First-principles data

gas-phase EI fragmentation pathway Si$_3$Cl$_8$ + e⁻ → SiCl$_3$SiCl$_2$SiCl$_2$ + Cl⁺ + 2e⁻, parent molecule: octachlorotrisilane
functional: B2GP-PLYP-D3(BJ)//ωB97X-D3(BJ)
remark: not checked against measurements
thermochemical reaction threshold ΔE(0 K): 17.38 eV

octafluorocyclobutane adsorbed on bare Pt(111), coverage 0.94 per nm², intact
functional: r2SCAN+rVV10
remark: this method missed its lab check
adsorption energy (negative if bound): -0.48 eV

the gas-phase dissociation Ni(OAc) → Ni + OAc
functional: B2GP-PLYP-D3(BJ)//ωB97X-D3(BJ)
remark: not checked against measurements
bond dissociation energy (BDE) at 0 K: 3.97 eV

wurtzite zinc oxide [P6$_3$mc, No. 186], vanadium atom occupying a Zn lattice site
functional: r2SCAN with HSE06 band edges
remark: less sure for a partly filled d or f shell; the host's gap may be too narrow; this method missed its lab check
(+/2+) level relative to the valence band maximum: 1.61 eV
(+/2+) level's depth below the conduction band minimum: 0.93 eV

decomposition of *RhCl(PF3)2 to *RhCl(PF3) and *PF3 on CH3-modified Rh(111) (CH3 coverage 6.4 nm⁻²), slab cell with a surface area of 1.57 nm²
functional: harmonic transition-state theory on optB88-vdW//rev-vdW-DF2
remark: the same calculation in rev-vdW-DF2 missed its lab check on clean surfaces' barriers; the barrier may be too high, as the path starts above the reactants' lowest state; may be too fast, as any rise to the separated fragments isn't counted
200 °C forward rate constant, log10(k/s⁻¹): 3.2
300 °C forward rate constant, log10(k/s⁻¹): 4.8
400 °C forward rate constant, log10(k/s⁻¹): 6.0
log10 of the reactive sticking coefficient at 300 °C, neglecting site blocking by the layer: 0.0

Ir single atom on free-standing 1L h-BN with a 5-7-7-5 Stone-Wales defect, where it lands from above, in a periodic sheet of 72 atoms
functional: HSE06+rVV10 on r2SCAN+rVV10 geometries
remark: the atom heals the defect
absolute HOMO level on the vacuum scale, atom side: -5.49 eV
E$_{LUMO}$ vs. vacuum level on the side with the atom: -3.21 eV

La/W co-doped tetragonal ZrO$_2$ (P42/nmc) with 6.25% La and 3.12% W on the cation sites, stress-free, one quasi-random Zr29La2WO64 cell
functional: HSE06
remark: not checked against measurements
pseudocubic lattice parameter, shortest axis: 5.118 Å
second-longest pseudocubic lattice parameter: 5.118 Å
max(a$_{pc}$, b$_{pc}$, c$_{pc}$): 5.238 Å

the gas-phase dissociative electron attachment e⁻ + GeFI3 → GeFI2⁻ + I
functional: ωB97M-V//ωB97X-D3(BJ)
remark: not checked against measurements
thermochemical reaction threshold ΔE(0 K): -1.52 eV

In-doped wurtzite Ga$_{0.75}$Sc$_{0.25}$N with In on 8.33% of cation sites, stress-free, one quasi-random Ga32Sc12In4N48 cell
functional: r2SCAN
remark: not checked against measurements
static relative permittivity ε$_r$ normal to c at constant strain: 10.65
static dielectric constant along c at fixed strain: 12.78

amorphous InGaZnO$_4$, In atom (bonded to 6 O at 2.06 to 2.36 Å), defect-free, quenched sample 8
functional: r2SCAN
remark: such values missed their lab check, which had only other elements; a learned potential made the glass
¹¹⁵In NQCC (C_Q): -294 MHz
EFG tensor asymmetry: 0.17

formation of HCl and Si(OH)$_3$(OSiH$_3$) from H$_2$O and SiCl(OH)$_2$(OSiH$_3$) in aqueous solution, undissociated molecules at 1 mol/L in pure water, no explicit solvent
functional: PBE0-D3(BJ)/SMD//B3LYP-D4
remark: checked against only a few measurements
Gibbs free energy change for the reaction at 25 °C: -6.4 kJ/mol

C [Fd-3m], Cr on C's site, neutral, 2 unpaired electrons
functional: PBEsol
remark: from a small supercell, whose images affect the defect strongly
interatomic separation r(Cr-C) for the 4 C atoms closest to Cr: 1.77 Å
Cr–C bond-stretching force constant (4 nearest C neighbours): 28.1 eV/Å²

gaseous La(OMe)2⁻, singlet, anion of: dimethoxolanthanum
functional: ωB97X-D3(BJ)
zero-point vibrational energy (ZPVE): 2.191 eV

alpha-Al2O3 [R-3c], N on O's site next to a vacancy of Al, charge -3, spin 1/2, about C1 symmetry, nucleus: O with 3 Al at 1.76 to 1.85 Å, 2.7 Å from the atom with the most spin
functional: PBEsol on HSE06 geometries
¹⁷O Fermi contact term: -7.72 MHz
¹⁷O anisotropic HFCC A$_{aniso}$ (A∥ = A$_{iso}$ + 2A_aniso): -3.55 MHz
¹⁷O quadrupole coupling constant: 3.25 MHz
Voronoi spin population of the atom: 0.021 electrons

amorphous InGaZnO_x (In/Ga/Zn molar ratio 1/3/6), O atom (bonded to 4 Zn; 3.02 Å from the defect) at an O vacancy holding one H (charge -1; as H on metal; the missing O was bonded to 1 In, 1 Ga and 2 Zn; nearest metals Ga at 1.9 Å, Zn at 2.0 Å, Zn at 2.3 Å, In at 2.9 Å and Zn at 3.5 Å)
functional: r2SCAN
remark: not checked against measurements; a learned potential made the glass; it may ionize in a larger cell; metals trap two of the electrons, and in HSE06 such forms are almost never as stable as charge +1; without the cell's charged background, about 0.2 eV higher per unit of positive charge; with the core hole its sign may differ
initial-state O 1s core-level binding energy shift relative to the O average in the defect-free film: 0.11 eV
initial-state oxygen 1s core-electron binding energy minus that of the same atom without the defect: 0.14 eV

dissociative electron capture by gaseous Mo(CO)3(NH3) to form the Mo(CO)2(NH3)⁻ anion and neutral CO
functional: ωB97M-V//ωB97X-D3(BJ)
remark: not checked against measurements
thermochemical reaction threshold ΔE(0 K): 1.83 eV

AlH(CH$_3$)$_2$I* → Al(CH$_3$)$_2$I* + H* on the Al-terminated Al$_3$Ti(110) surface
functional: r2SCAN+rVV10//rev-vdW-DF2
remark: the same calculation in rev-vdW-DF2 missed its lab check; a bond is so stretched that an adsorbate may be little more than its pieces; the top lies below the separated reactants or products
intrinsic activation energy of the surface step, from the adsorbed reactant: 0.07 eV

multilayer WSe$_2$ with 5 layers in AbA–BcB–AbA–BcB–AbA registry, sites lettered from the bottom, anions in capitals
functional: r2SCAN+rVV10
lattice constant (fixed at the monolayer value): 3.303 Å
dipole potential step (upper vacuum relative to lower vacuum): 0.0 mV
vertical electric polarisation P_2D (upwards taken as positive): 0.000 pC/m

reaction 2 TiI4(g) + SiCl4(g) + 4 H2(g) → TiSi(s) + TiCl4(g) + 8 HI(g)
functional: ωB97M-V with measured sublimation enthalpies and rev-vdW-DF2's formation energy of the solid
remark: this method missed its lab check
enthalpy change of the reaction at 298 K: 3.93 eV

α-quartz SiO2 [P3221], Nb on Si's site, net spin 1 μB at charge 0 and 2 μB at charge -1
functional: r2SCAN
remark: this method missed its lab check
(−/0) level relative to the valence band maximum: 5.90 eV
(−/0) level's depth below the conduction band minimum: 0.70 eV

gas-phase reaction Pd(allyl)2 → Pd(allyl) + allyl
functional: a collision-limit estimate on ωB97M(2)//PBE0-D3(BJ)
remark: not checked against measurements
upper limit of log10 k∞ (k∞ in s⁻¹) at 200 °C: -14.8
upper limit of log10 k∞ (k∞ in s⁻¹) at 300 °C: -8.6
upper limit of log10 k∞ (k∞ in s⁻¹) at 400 °C: -4.3

GaN, layered hexagonal, buckling suppressed by constraint, B dopant on 16.7% of cation sites, clamped to the wurtzite phase's (0001) plane at +1% biaxial strain, one quasi-random Ga40B8N48 cell
functional: LDA
remark: not checked against measurements
ΔE relative to the wurtzite film: 413.6 meV per formula unit

anatase TiO2 with 1 Al for Ti and 1 F for O in 8 formula units, lowest arrangement found, stress-free, space group Cm, the ideal anatase cell's axes a ≤ b
functional: PBEsol
remark: the same calculation in PBEsol on the r2SCAN+rVV10 structure missed its lab check
clamped-ion permittivity ε$_∞$,a: 6.04
ε$_∞$ along b: 6.25
ε$_∞$ along c: 5.58

gas-phase reaction [Mg(OMe)2]2 → 2 Mg(OMe)2
functional: a collision-limit estimate on ωB97M(2)//PBE0-D3(BJ)
remark: not checked against measurements
upper limit of log10 k∞ (k∞ in s⁻¹) at 200 °C: -14.5
upper limit of log10 k∞ (k∞ in s⁻¹) at 300 °C: -9.1
upper limit of log10 k∞ (k∞ in s⁻¹) at 400 °C: -5.3

amorphous In-Ga-O with In:Ga = 2:1, O atom (of a hydroxyl; neighbours In at 2.10 Å (which has 6 O), In at 2.17 Å (5 O); H at 0.966 Å; 0.97 Å from the defect) at interstitial H (charge -1; as a hydroxyl; nearest metals In at 2.4 Å, In at 2.5 Å, In at 2.6 Å, Ga at 2.8 Å and In at 3.1 Å)
functional: r2SCAN ΔSCF
remark: a learned potential made the glass; the structure isn't a minimum in HSE06; it may ionize in a larger cell; metals trap two of the electrons, and in HSE06 such forms are almost never as stable as charge +1; without the cell's charged background, about 0.2 eV higher per unit of positive charge
O 1s core-level binding energy shift relative to the O average in the defect-free film: 0.23 eV

gaseous MnCl3⁺, sextet, rearranged, cation of: manganese trichloride
functional: ωB97X-D3(BJ)
harmonic frequency 1 of 6 (lowest to highest): 27 cm-1
harmonic frequency 2 of 6 (lowest to highest): 43 cm-1
harmonic frequency 3 of 6 (lowest to highest): 109 cm-1
harmonic frequency 4 of 6 (lowest to highest): 183 cm-1
harmonic frequency 5 of 6 (lowest to highest): 487 cm-1
harmonic frequency 6 of 6 (lowest to highest): 570 cm-1

amorphous Ga$_2$O$_3$, O atom (neighbours Ga at 1.89 Å (which has 5 O), Ga at 1.90 Å (4 O), Ga at 1.93 Å (4 O); 3.84 Å from the defect) at an O vacancy (charge +2; the missing O was bonded to 3 Ga; nearest metals Ga at 1.7 Å, Ga at 2.0 Å, Ga at 2.0 Å, Ga at 3.0 Å and Ga at 3.5 Å), 1 eV broadening, energy scale calibrated to ZnO's measured peak
functional: r2SCAN with a full core hole
remark: such values missed their lab check; a learned potential made the glass; includes a lasting rearrangement of the glass
onset energy of the oxygen K-edge NEXAFS spectrum at the 0.25 Mb level: 533.01 eV
centroid energy of the O K-edge absorption spectrum between 528 and 548 eV: 538.64 eV
O K-edge XANES peak energy (peak 1 of 3): 534.8 eV
energy of the 2nd of 3 maxima in the oxygen K-edge X-ray absorption spectrum: 539.2 eV
hν at O K-edge XAS peak 3 of 3: 543.4 eV

GaPtLi$_2$ [F$\bar{4}$3m, No. 216], (001) top surface, current along [110], single crystal with fully diffuse surfaces
functional: r2SCAN + a Boltzmann size-effect model
remark: not checked against measurements; its bulk resistivity comes from a calculation that missed its lab check
295 K resistivity of a square nanowire, 5 nm × 5 nm cross-section: 24.6 μΩ cm
295 K resistivity of a square nanowire, 10 nm × 10 nm cross-section: 16.5 μΩ cm
295 K resistivity of a square nanowire, 20 nm × 20 nm cross-section: 12.4 μΩ cm

fluorinated silicate glass (SiOF) containing 7 at.% F (Si$_{36}$F$_8$O$_{68}$ cell), reaction Si-O + HCl → Si-Cl + H-O of one molecule with one Si-O bond, at one 1.62 Å bond picked for a low transition state, with the attacked Si bonded to 4 O, and the leaving O to 2 Si at an angle of 131° to the bond
functional: r2SCAN+rVV10
remark: barely checked against measurements; the glass is a bond-switching model; probably about 0.2 eV too low, to judge by coupled cluster on molecules; leaves out any barrier to the bond's final parting; a higher saddle may lie on the way
transition state energy E$_{TS}$ (referenced to the free gas and pristine glass): 0.83 eV
reaction barrier measured from the molecule's most stable state beside the bond: 1.19 eV

bare copper(111), reaction C5HF6O2* + H2 → Hhfac + H* at a full inhibitor layer of hexafluoroacetylacetone (enol) (bound by Hhfac → C5HO2F6* + ½ H2; 2.7 per nm²), 1.48 nm² cell, gas at 10 Pa
functional: transition-state theory on rev-vdW-DF2//r2SCAN+rVV10
remark: r2SCAN+rVV10 missed its lab check on layers' densities and losses; a lower path may exist
decadic logarithm of the reverse reaction rate constant, k in s⁻¹, at 250 °C: 4.4
log10 of the reaction probability per surface collision at 250 °C: -8.1

bare Si(100) slab with p(2×2) dimer buckling, I atom (bonded to Si, and to Si of the surface) of intact adsorbed SiH2I2, coverage 0.85 per nm²
functional: HSE06 ΔSCF on r2SCAN+rVV10 geometries
remark: not checked against measurements; at best metastable, as a reacted form is lower
I 3d5/2 core-level shift with respect to Si-bound I in gaseous SiH$_2$I$_2$: -0.62 eV

ilmenite phase of CaHfO$_3$, stress-free, space group R-3
functional: HSE06 on r2SCAN+rVV10 geometries
remark: not checked against measurements; the ilmenite-type cell's phonons weren't tested
calculated energy band gap: 6.7 eV